First-principles data

- Sr(CF₄)₆(PF₆)₂ (R3̄): r2SCAN+rVV10 density 2.54 g/cm³, energy above competing phases 18 meV/atom, cohesive energy 4.33 eV/atom
- MoSbS₄ (P1̄): r2SCAN+rVV10 density 4.46 g/cm³, energy above competing phases 145 meV/atom, cohesive energy 4.00 eV/atom
- ScFe (Fd3̄m): r²SCAN density 4.80 g/cm³, energy above competing phases 48 meV/atom, cohesive energy 4.42 eV/atom, states at Fermi level 0.77 per eV per atom
- ordered In₀.₅Ga₀.₅Sb₂ (Pm): r2SCAN+rVV10 density 5.97 g/cm³, energy above competing phases 30 meV/atom, cohesive energy 2.92 eV/atom, states at Fermi level 0.03 per eV per atom
- Cu₃VO₃ (P3̄): r2SCAN+U density 6.14 g/cm³, energy above competing phases 92 meV/atom, states at Fermi level 0.12 per eV per atom
- NiIn₂Te₄ (P3̄m1): r2SCAN+rVV10 density 6.03 g/cm³, energy above competing phases 48 meV/atom, cohesive energy 3.20 eV/atom
- PtGa₂S₄ (C2/m), spin-paired calculation: r2SCAN+rVV10 density 5.40 g/cm³, cohesive energy 4.19 eV/atom
- BaIr₂O₅ (P4/mmm): r²SCAN density 9.71 g/cm³, energy above competing phases 234 meV/atom, cohesive energy 5.07 eV/atom, states at Fermi level 0.28 per eV per atom
- SmMoRuSi₂ (I4̄m2): GGA-PBEsol density 7.78 g/cm³, energy above competing phases 167 meV/atom, states at Fermi level 1.13 per eV per atom
- CsZr₃F₁₃ (R3̄m): r2SCAN+rVV10 density 4.34 g/cm³, energy above competing phases 37 meV/atom, cohesive energy 5.75 eV/atom
- CuGeC (P-3m1): r²SCAN density 6.00 g/cm³, energy above competing phases 650 meV/atom, cohesive energy 4.48 eV/atom, states at Fermi level 0.12 per eV per atom
- Ag2ZnPtS4 (P1): r2SCAN+rVV10 density 6.50 g/cm³, energy above competing phases 48 meV/atom, cohesive energy 3.71 eV/atom, states at Fermi level 0.06 per eV per atom